DFT results

ωB97M-V//ωB97X-D3(BJ) predicts that Co(tmeda)Cl2 + NH2 → Co(CH3N(CH3)CH2CHN(CH3)CH3)Cl2 + NH3 in the gas phase (tmeda: tetramethylethylenediamine) (remark: this method missed its lab check on activation energies; spin-contaminated) has an activation enthalpy at 298 K relative to the separated reactants on the triplet surface of 2.8 kJ/mol. PBEsol gives the band of the Ge-O stretch of OH bonded to Ge (2 modes per cell) at the reacting site after the step O-H* + MoO2Cl2 → O-MoO2Cl* + HCl on OH/H-terminated Ge(100)-(2×1) (one of each per dimer, all OH on the same side of the dimer row) (supercell cross-section 1.3 nm²) (remark: not checked against measurements; the product may have lower forms) an infrared intensity I_⊥ (per cell, field perpendicular to the surface plane) of 27 km/mol. HSE06 gives the H(i)–Y(Zr) pair in monoclinic zirconia in P2_1/c (lowest-energy configuration for each charge state) (remark: not checked against measurements) a ΔE^f (q = 0, hydrostatic, ΔV/V_0 = -1.5%) of 118 meV, a ΔE^f (q = 0, hydrostatic, ΔV/V_0 = +1.5%) of -132 meV, an E_form(ε_biax = -2%) − E_form(ε_biax = 0), (001) plane, q = 0 of 338 meV, an E_form(ε_biax = +2%) − E_form(ε_biax = 0), (001) plane, q = 0 of -288 meV, a ΔE^f (q = 0, σ ∥ [100], ε = -1%) of 40 meV and a ΔE^f (q = 0, σ ∥ [100], ε = +1%) of -48 meV. r2SCAN+rVV10 on rescaled rev-vdW-DF2 geometries predicts that the Si/Ti-terminated (131) surface of C54-structured TiSi2 containing one Br-on-Si point defect at a depth of 0.5 Å (indexed with a < b < c, Br off-site after relaxation) (remark: the same calculation in rev-vdW-DF2 missed its lab check on pure metals; metastable, as the impurity lies lower away from the site) has an E_sub (Br from HBr(g) − ½H2(g), Si to Si(s)) of -0.01 eV and a segregation energy relative to the equivalent site 4.6 Å below the surface (negative if this site is favored) of -1.89 eV. r2SCAN+rVV10//rev-vdW-DF2 gives HN(CH3)2(a) → N(CH3)2(a) + H(a) on RuAl(110)-Al/Ru (remark: not checked against measurements; the slab's lower magnetic state isn't used) a ΔE_r (each adsorbed species calculated separately) of -0.08 eV. LC-ωPBE-D3(BJ)/SMD//B3LYP-D4 gives the reaction HF + In(OH)2(OInCl2(H2O))(H2O) → InFCl2(H2O) + In(OH)3(H2O) in water (1 molar in pure water, molecules treated as undissociated, explicit solvent omitted) (remark: checked against only a few measurements; the continuum hydrates HF too weakly) a free-energy change ΔG from reactants to products at 25 °C of 8.1 kJ/mol. B3LYP-D4/C-PCM predicts that the first transition state in the aqueous cleavage of the Si-Si bond of SiF3-SiH2PH2 (a cluster model of phosphorus-doped silicon) by water (3 further explicit waters, in pure water, associative path; at this point: Si-O forms and H transfer) has a Si–Si_LG distance (LG: leaving group) of 2.345 Å, an abs(ν_imag) of 197 cm⁻¹, a d(Si–O) of the forming bond of 2.270 Å and a forming bond–leaving group bond angle of 177 deg. BEEF-vdW on rescaled rev-vdW-DF2 geometries predicts that inward diffusion of C at the Al-terminated Al3Ti(110) surface (1.4 C atoms/nm², from its most stable site up to 2.15 Å deep to that 2.15 to 5 Å deep) (remark: not checked against measurements; a whole plane shifted sideways, so it may depend on the slab's size) has an overall activation barrier E_a (not ZPE-corrected) of 2.10 eV. ωB97M-V/C-PCM//B3LYP-D4 gives F⁻-mediated Si–Si scission of Si(OH)3-Si(SiH3)(GeH3)2 (a cluster representing SiGe) in aqueous medium (microsolvated by 3 extra waters, 1 mol/L etchant, associative route) (remark: this method missed its lab check) a ΔG of the reactant complex vs. separated reactants (25 °C) of 4.8 kJ/mol, a Gibbs free energy of the first transition state (Si-F bond formation) relative to the separated reactants at 25 °C of 42.1 kJ/mol, a free energy of intermediate 1 (adduct) at 25 °C with respect to the separated reactants of 22.7 kJ/mol, a relative Gibbs energy of TS2 (Si-Si cleavage, 25 °C, separated reactants = 0) of 24.1 kJ/mol, a Gibbs free energy of the second intermediate (bond cleaved, new group on the central atom) relative to the separated reactants at 25 °C of -18.6 kJ/mol and a Gibbs free energy of TS3 (H transfer) relative to the separated reactants at 25 °C of 9.6 kJ/mol. HSE06 ΔSCF predicts that a Si atom (bonded to 2 O at 1.65 to 1.66 Å, 1 C at 2.07 Å and 1 Si at 2.46 Å; 1.4 Å from the defect's centre; 1.5 Å into the amorphous SiO2 from the interface at the C face (000-1) of 4H-SiC) at an O vacancy (charge 0; 2.3 Å into the amorphous SiO2 from the interface at the C face (000-1) of 4H-SiC) in a stack of nitrided SiO2 on the polar faces of 4H-SiC (remark: atoms' shifts narrowly missed their lab check; one small model of the interface; the frozen core made Si's shifts 12% too large in test molecules; includes this model's interface dipole) has a Si 2p BE shift (reference: mean peak position inside defect-free 4H-SiC) of 1.76 eV. HSE06 on r2SCAN geometries predicts that an In atom (bonded to 6 O; 3.88 Å from the defect) at an O vacancy with one H 4.1 Å away (charge -1; as H on metal; the missing O was bonded to 2 In and 2 Zn; the metals nearest to the vacant site are Zn at 1.6 Å, In at 1.8 Å, In at 2.5 Å, In at 3.1 Å and Zn at 3.3 Å) in amorphous indium-zinc oxide (1:1 In:Zn) (remark: such values missed their lab check, which had only other elements; a learned potential made the glass; metals trap two of the electrons, and in HSE06 such forms are almost never as stable as charge +1) has a C_Q(¹¹⁵In) of 166 MHz. optB88-vdW on rev-vdW-DF2 geometries gives an ordered monolayer of the thiol C10H5F17S (R-SH → RS* + H*, R = 1H,1H,2H,2H-perfluorodecyl, H* on a surface anion) on bare MgO(100) surface (2.84 molecules/nm², 1 per cell) (remark: not checked against measurements; protons moved, so the layer isn't quite the equation's product) a reaction energy per molecule relative to the uncoated surface and gas-phase molecules (negative = favorable) of -1.72 eV. RPBE//rev-vdW-DF2 predicts that the reaction Hf(CH3O)(MeCp)(CH3)* → Hf(CH3O)(CH3)* + (MeCp)* on Hf/N-terminated HfN(100) (remark: this method puts whole depositions too far uphill) has a ΔE_r (each adsorbed species calculated separately) of 0.80 eV. optB88-vdW//rev-vdW-DF2 gives the reaction Ir(hfac)(CO)2(g) + O2(g) → Ir(s) + CF3CHO(g) + 3/2 CF2O(g) + 7/2 CO(g) (hfac: hexafluoroacetylacetonate) (remark: this method missed its lab check, putting depositions too far uphill) a reaction energy (electronic) of -0.47 eV, a Gibbs reaction energy at 200 °C, all gases at 1 bar each of -3.96 eV, a Gibbs reaction energy at 300 °C, all gases at 1 bar each of -4.62 eV and a Gibbs reaction energy at 400 °C, all gases at 1 bar each of -5.27 eV. PBE0-D3(BJ)//ωB97X-D3(BJ) gives gaseous IrO(acac)(cod) (acac: acetylacetonate, cod: 1,5-cyclooctadiene) (remark: strong spin-orbit coupling is left out) a singlet energy relative to the triplet of 46.7 kJ/mol. r2SCAN+rVV10//rev-vdW-DF2 gives the reaction Rh(acac)(cod)* → Rh(cyclo[CCH2CH2CHCHCH2CH2CH])(acac)* + H* on Rh(211) precovered with 7.9 O per nm² (1.78 nm² cell, acac: acetylacetonate, cod: 1,5-cyclooctadiene) (remark: the same calculation in rev-vdW-DF2 missed its lab check on clean surfaces' barriers; the surface itself rearranges; any barrier to entering the layer is left out; the slab's lower magnetic state isn't used) an E_a,app (from the gas-phase reactant) of -1.12 eV.